DFT results

| formula | space group | functional | unit-cell parameter a [Å] | lattice constant c [Å] | crystallographic density Dx [g/cm^3] | ⟨dNN⟩ [Å] |
|---|---|---|---|---|---|---|
| CsRbBr2 (cesium rubidium bromide) | P-3m1, no. 164 | PBEsol | 4.834 | 8.548 | 3.631 | 3.483 |